Calculated properties

According to a search for surface states (r2SCAN+rVV10), ZnBe3Se4 in C2 (remark: may differ on a face or cut of like energy) has a semilocal-DFT surface bandgap of 2.86 eV.